First-principles data

At the r²SCAN+rVV10 level, a top Ni atom (originally bonded to 5 Cl) carrying 1 CNCH3 on (10-14) surface of NiCl2 (1.44 nm² supercell) shows a Bader charge of the Ni atom of 1.12 e, a total Bader charge of the ligands of 0.11 e, an outward displacement of the Ni atom of 0.28 Å, a length of the Ni atom's shortest bond to the surface of 2.37 Å and a number of the Ni atom's remaining bonds to the surface of 5. At the r²SCAN ΔSCF on r²SCAN+rVV10 geometries level, a C atom (in C10H25HfN2O; bonded to 2 H, N and C; one of 2 alike) of the adsorbed product of the step O-Hf(NEtMe)3* + tBuOH → O-Hf(NEtMe)2(OtBu)* + HNEtMe (earlier: Hf(NEtMe)4 binds at O-H and loses NEtMe as HNEtMe) on α-cristobalite SiO2(101) surface with 4.9 single silanol groups per nm² (surface coverage 0.61 nm⁻²) (remark: its lab check passed, but had no case like this; the product may have lower forms) shows a core-level C 1s binding energy (from the vacuum level of the adsorbate-free surface, calibrated to one measured line) of 290.56 eV. According to DFT (PBEsol), the type A step (close-packed edge, {100}-type riser) between (111) terraces of NiSi2 (nickel silicide) (fluorite structure, unreconstructed, full Si-Ni-Si trilayer termination, single-layer step on vicinal (113), terrace width 5.5 Å, second most stable edge in PBEsol at midpoint chemical potentials, lowest-coordinated edge atom 5-fold Si, 1 excess Si per period relative to bulk and terraces) has a lowering of the step energy by relaxation (per period) of 83 meV, a number of missing neighbours per period (within 2.80 Å, beyond the terraces') of 2.67, a step period of 3.81 Å and a step height of 3.11 Å. At the r²SCAN + harmonic transition-state theory level, H_i migration in cubic TaC (tantalum carbide) (#225) (quantum tunnelling not included) (remark: not checked against measurements; most of the impurity would be trapped at vacancies, so a measured diffusivity would be lower) shows a log10 of the diffusivity in m²/s (100 °C) of -11.4, a log10 of the diffusivity in m²/s (400 °C) of -9.2, a log10 of the diffusivity in m²/s (800 °C) of -8.1, an activation energy of diffusion (Arrhenius slope at 400 °C) of 0.37 eV and a log10 of the diffusion prefactor D0 in m²/s (400 °C) of -6.4. According to PBE0-D3(BJ), the gas-phase reaction GeCp2 + H2O → GeCp(OH) + CpH (remark: not checked against measurements) has a reaction enthalpy at 298 K of 6.3 kJ/mol and a reaction entropy at 298 K and 1 bar of 13 J/(mol K). At the PBEsol at r²SCAN's lattice level, In on Sn's site next to interstitial H in rutile SnO2 (P42/mnm) (charge 0, C1 symmetry) shows a bond length H-O (at the defect) of 1.007 Å and a distance H···O (to the nearest acceptor that the defect's H faces) of 1.915 Å. At the HSE06 hybrid DFT level, the H interstitial at the a-SiO2/a-InGaZnO4 interface, structural model 2 (depth of 0.1 Å in amorphous InGaZnO4 from interface 1, 1 O neighbor(s) in charge state +1, 1 In and 1 Zn neighbor(s) in charge state -1) (remark: one site in one model) shows a net spin moment (charge state +1) of 0.00 μB, a length of the H atom's shortest bond, to O (charge state +1) of 0.970 Å and an intrinsic atomic orbital (IAO) charge of the H atom (charge state +1) of 0.39 e. According to B2GP-PLYP-D3(BJ)//ωB97X-D3(BJ), the gas-phase ion-pair formation e⁻ + Al(OiPr) → Al⁺ + OiPr⁻ + e⁻ (remark: not checked against measurements) has a thermochemical threshold energy at 0 K of 9.24 eV. According to HISS, H_i in low-density a-InGaZnO4 (ρ = 5.53 g/cm³) (mean of the values at the individual sites) (remark: a learned potential made the glass; not checked against measurements) has a transition level below conduction band (+1/-1, counting only the hydride at -1) of -0.36 eV. At the BEEF-vdW on rescaled rev-vdW-DF2 geometries level, As in place of one Al atom in the top plane of the Al-terminated γ-TiAl(110) surface (indices of the four-atom cell) (remark: the same calculation in rev-vdW-DF2 missed its lab check on pure metals) shows a substitution energy (As taken from gaseous AsH3 minus 3/2 H2, Al returned to solid Al) of -1.82 eV and a segregation energy (from the like site 5.5 Å deep, negative if this site is favored) of -0.98 eV. At the r2SCAN meta-GGA level, an arsenic–hydrogen defect pair (As_Si–H_i) in 4H-CSi (#186) (most favourable atomic arrangement for each defect charge) (remark: not checked against measurements) shows a lowest principal value of the elastic dipole (positive if it expands the crystal) (charge 0) of 5.6 eV, a middle principal value of the elastic dipole (positive if it expands the crystal) (charge 0) of 6.4 eV and a highest principal value of the elastic dipole (positive if it expands the crystal) (charge 0) of 7.7 eV. According to PBEsol on rescaled r²SCAN geometries (VASP), In on Si's site at the intrinsic stacking fault on (111) in Si (Fd-3m) (charge -1, relative to its site in the bulk) (remark: not checked against measurements) has a site energy (0.4 Å from the fault's middle, in hexagonal stacking) of -0.100 eV and a site energy (2.8 Å from the fault's middle, in hexagonal stacking) of -0.067 eV. According to DFT (PBEsol), the band of the O-H stretch of hydrogen-bonded OH bonded to two Al (one mode per cell) at the reacting site before the step O-MoF5* + H2O → O-MoF4(OH)* + HF (earlier: MoF6 binds at O-H and loses F as HF) on hydroxylated α-Al2O3(0001) with a bridging OH density of 15.3 nm⁻² (1.4 nm² surface cell) has a mean length of the stretching bonds of 0.970 Å. At the scalar-relativistic PBE0 level, the Mg–Ni pair (neutral atoms, isolated) (lowest electronic state found, relative to the separated-atom limit) (remark: not checked against measurements) shows an interaction energy (1.6 Å apart) of 3.535 eV, an interaction energy (1.8 Å apart) of 1.149 eV, an interaction energy (2 Å apart) of -0.171 eV and an interaction energy (2.2 Å apart) of -0.748 eV. According to r²SCAN-D4//PBE0-D3(BJ), the gas-phase reaction Nb(NMe2)5 + NH3 → Nb(NH2)(NMe2)4 + HNMe2 (remark: not checked against measurements) has a reaction enthalpy at 298 K of -0.5 kJ/mol. At the B2GP-PLYP-D3(BJ)//ωB97X-D3(BJ) level, the electron-impact fragmentation of CH2F2 gas into the cation CH2F⁺ and the atomic anion F⁻ (remark: not checked against measurements) shows a thermochemical threshold energy at 0 K of 10.66 eV. According to ωB97M-V//ωB97X-D3(BJ), gaseous InMe2(CH2SiMe3) (name: dimethyl(trimethylsilylmethyl)indium) has a change in the cation's energy on relaxing from the neutral's geometry of -0.88 eV. According to r2SCAN meta-GGA, the Cl_O defect in a TiN(111)/orthorhombic Hf0.5Zr0.5O2/TiN(111) capacitor (1.6 angstrom from the electrode's outer atomic plane at interface no. 1, bonding partners 3 Ti and 1 Zr, 6.3×10¹³ per square centimetre) (remark: one site in one model; the defect moves or rebonds away from this site) has a number of Bader electrons that the electrode gains from the defect of 0.44, a length of the Cl atom's shortest bond, to Ti of 2.46 Å and a Bader charge of the Cl atom of -0.94 e. At the HSE06 hybrid DFT level, a vacancy on the hafnium sublattice (V_Hf) in monoclinic HfO2 (#14) (charge -1, spin 1/2, about C1 symmetry, nucleus: O with 2 Hf at 1.91 to 1.96 Å, 2.55 Å from the atom with the most spin) (remark: the state is in doubt) shows a principal ¹⁷O hyperfine value (smallest in size) of -1.44 MHz, a principal ¹⁷O hyperfine value (middle in size) of -1.82 MHz, a principal ¹⁷O hyperfine value (largest in size) of -14.1 MHz and a core-polarization part of the isotropic ¹⁷O hyperfine coupling of 3.18 MHz. According to r2SCAN meta-GGA, the Σ37 (750)[001] symmetric tilt grain boundary in bcc Mo (remark: not checked against measurements) has a work of separation of 4.76 J/m². At the PBEsol on r²SCAN geometries level, platinum substituting for zirconium (Pt_Zr) in cubic ZrN (zirconium nitride) (#225) (remark: not checked against measurements) shows a solution energy (against bulk Pt and bulk Zr) of 5.76 eV. According to r²SCAN + T-matrix and Boltzmann transport, tellurium substituting for arsenic (Te_As) in GaAs (gallium arsenide) (+1 charge state, 1 × 10²⁰ defects per cm³, at 300 K within the relaxation time approximation, excluding scattering by free carriers) (remark: this method missed its lab check on dopants that give free carriers; the defect's scattering is probably a little low) has a phonon frequency (below which 50% of the heat is carried) of 1.6 THz and a phonon mean free path (below which 50% of the heat is carried) of 170 nm. At the r2SCAN meta-GGA level, yttrium substituting for lanthanum (Y_La) in hexagonal La2O3 (#164) (overall spin moment 0 μB when the defect charge is 0, 1 μB when it is -1) (remark: one charge would lose its carrier to a band) shows a mass-weighted displacement ΔQ between the charge states (0/-1) of 2.52 amu^½ Å and a largest displacement of an atom between the charge states (0/-1) of 0.12 Å. According to r²SCAN ΔSCF, an O atom (neighbours Ga at 1.88 Å (which has 4 O), Zn at 1.94 Å (4 O), Zn at 2.03 Å (5 O), In at 2.26 Å (5 O)) in amorphous indium gallium zinc oxide with an atomic ratio of In:Ga:Zn = 1:1:2 (pristine structure from quench run 6) (remark: not checked against measurements; a learned potential made the glass) has a core-level O 1s binding-energy shift (relative to its element's mean in the defect-free film) of 0.20 eV.